DFT results

Formula; Space group; Theory; Remark; Formation energy per atom [eV atom⁻¹]
tetragonal LaNiN; P4₂/mmc, no. 131; r2SCAN; -; -0.96
cubic CaLaZn₄; F4̄3m, no. 216; HSE06; doubtful: it includes the strain energy of another functional's geometry; -0.28
TiTaCN; R-3m; r2SCAN+SOC; -; -1.23
hexagonal Sr₃ZnGa₃Si₂; P6̄2m, no. 189; HSE06; doubtful: it includes the strain energy of another functional's geometry; -0.32
monoclinic YClBr₂; C2/m, no. 12; LDA; -; -2.32
tetragonal CaZnPN; P4/nmm, no. 129; revTPSS; -; -0.57
tetragonal AgCuIn₂Se₄; I4̄, no. 82; r2SCAN+rVV10+SOC; -; -0.51
Y2SiSe; R-3m; PBEsol; -; -1.37
orthorhombic GaVO₄; Cmcm, no. 63; vdW-DF-C09; -; -2.42
triclinic Ag₂ZnGeTe₂Se₂; P1, no. 1; vdW-DF-C09; -; -0.11
orthorhombic CsAuZnSe₂; Cmme, no. 67; r2SCAN+D4; -; -0.87
monoclinic Zr₆ScGa₂P₃; C2/m, no. 12; r2SCAN; -; -0.84
Y3ZnCu2; P4/mmm; PET-MAD-S 1.6 (machine-learned potential); -; -0.29
LiY2C3O9F; P-6m2; PBEsol; -; -2.42
NbMoPt6; P-6m2; LDA; doubtful: it includes the strain energy of another functional's geometry; -0.46
Y2CoRh2Ge; C2/m; WC; doubtful: it includes the strain energy of another functional's geometry; -0.73
trigonal Pt₂LiB; P3̄m1, no. 164; HSE06; -; -0.39
tetragonal Ga₂SSe₂; I4₁md, no. 109; PBEsol; -; -0.57
monoclinic La₃Y₂Si₂O₁₂; C2/m, no. 12; SevenNet-0 (machine-learned potential); -; -3.16
monoclinic BeCdSeTe; Cc, no. 9; r2SCAN; -; -0.64
monoclinic Pb₂Zn₂STe₂Se; Pm, no. 6; r2SCAN+SOC; -; -0.47
rhombohedral KAg₂YCl₆; R3̄, no. 148; PBEsol; -; -1.53
orthorhombic Ag₂InSn; Amm2, no. 38; optB86b-vdW; doubtful: it includes the strain energy of another functional's geometry; 0.00
tetragonal Au₂HgPbTe₄; I4̄2m, no. 121; vdW-DF; -; 0.00
tetragonal CaLa₂SnO; P4/mmm, no. 123; SevenNet-l3i5 (machine-learned potential); -; -1.59
rhombohedral PdPt₂Sb₂; R3̄m, no. 166; MS1; -; -0.48
Mg4La5Y3; I4/mmm; PET-OMat-S (machine-learned potential); -; -0.06
orthorhombic Rh₂CuZn₃; Cmmm, no. 65; PBEsol; -; -0.35
TiCrSi4C6; Pmm2; MACE-MPA-0 (machine-learned potential); -; -0.10
monoclinic ZrPtS₄; Cm, no. 8; optB86b-vdW; -; -0.87
monoclinic In₂Al₂Te₃S₃; Cm, no. 8; rVV10; -; -0.54
triclinic Cd₂Si₃GeO₁₀; P1̄, no. 2; r2SCAN; -; -2.35